Formula; Symmetry; System; Method; Remark; Result; experiment
Ag1 Lu1 Zn1; P-62m; -; PBEsol; doubtful; DOS within ~0.2 eV of E_F 0.591 states/eV per atom; -
NbSeS4; C2/c; -; HSE06+D3(BJ); -; volume 21.3 Å^3/atom; -
O9 Si4 Sr1; C2; -; evGW@r²SCAN; -; calculated E_gap 8.24 eV; -
SrCaPt3Zn; R3m; -0.75% uniaxial strain along [1-100]; PBEsol; -; "DOS within ~0.2 eV of E_F 0.289 states/eV per atom; total energy per atom referenced to zero strain 0.569 meV per atom; σ_uniaxial (tensile > 0) -1.303 GPa"; -
Au3Cu; Pm-3m; -3% uniaxial strain along [111]; TASK; -; calculated E_gap 0.00 eV; unstrained Au3Cu (ordered L1_2, Pm-3m): band gap 0 eV (metallic, no gap)
Li1 Mg1 Rb1 S2; I-4m2; -; LAK; -; volume 23.3 Å^3/atom; -
Ni1 Rh2 Ta1; P4/mmm; -; HSE06; -; "DOS within ~0.2 eV of E_F 0.695 states/eV per atom; average band velocity magnitude at E_F 3.310 10⁵ m/s"; -
Nb1 S1 Se3 Ti1; P3m1; -; HSE06+D3(BJ); without LO-TO splitting; highest Γ-point phonon frequency 401 cm-1; -